Calculated properties

With r²SCAN+rVV10, we obtain for KBa8Cu8P8 (space group R3m) an exfoliation energy of 32.6 meV/Å² and an exfoliation energy without the dispersion term of 25.6 meV/Å².
With DFT (r2SCAN), we obtain for LuYO$_3$ (space group P6$_3$/mmc, hexagonal) a bulk modulus of 152 GPa.
With DFT (r2SCAN), we obtain for Hf$_3$Pd$_3$Sb$_4$ (space group I-43d, cubic) a formation energy of -0.63 eV/atom.
With DFT (r2SCAN), we obtain for Ca$_5$Al$_2$ (space group Ibam, orthorhombic) a net magnetic moment of 0.00 μB/atom.
Calculations on Ca$_2$InThTe$_4$ (space group I4/mmm, tetragonal) with r²SCAN+rVV10 yield a volume of 32.6 Å³/atom.
With DFT (r2SCAN), we obtain for Ba16PbPt7O24 (space group Amm2) a volume of 17.9 Å³/atom.
With r²SCAN+rVV10, we obtain for the (001) surface of PbBi25MnThTe7Se11S3 (space group P1) a surface energy of 0.19 J/m2.
With r²SCAN+rVV10, we obtain for Ag$_2$CdSiO$_4$ (space group Pc, monoclinic) a bulk modulus of 78 GPa.
With DFT (r2SCAN), we obtain for the (401) surface of Li2CuSnBS5 (space group C2221) (remark: may be polar) a surface energy of 0.42 J/m2.
With hybrid DFT (HSE06), we obtain for B-Nb$_2$O$_5$ (space group C2/c, monoclinic) a computed least direct gap of 4.25 eV. Experiment gives Nb2O5 (orthorhombic, Pbam) a band gap of 3.5 eV.
With r²SCAN+rVV10, we obtain for LiTmHfSe$_4$ (space group P4$_1$22, tetragonal) a formation energy of -1.77 eV/atom.
Calculations on Na4RuPt6Bi6 (space group Im-3m) with r²SCAN+rVV10 yield a formation energy of -0.25 eV/atom.
Calculations on Rb$_4$Cu$_8$ScGa$_{11}$O$_{24}$ (space group P2/m, monoclinic) with DFT (r2SCAN) yield a density of 6.01 g/cm³, an energy above competing phases of 98 meV/atom and a cohesive energy of 4.54 eV/atom.
With GW (G0W0@r²SCAN), we obtain for Mg2TeSe (space group R3m) (start: r²SCAN) a computed band gap of 3.58 eV.
Calculations on Ta2FeNiGe2 (space group Pmn21) with DFT (r2SCAN) yield a bulk modulus of 200 GPa.
With DFT (r2SCAN), we obtain for PaW$_2$ (space group Fd-3m, cubic) a net magnetic moment of 0.00 μB/atom.